First-principles data

r2SCAN predicts that Pd₅Si₂Sr (space group Immm, No. 71) has a states at the Fermi level of 0.38 per eV per atom.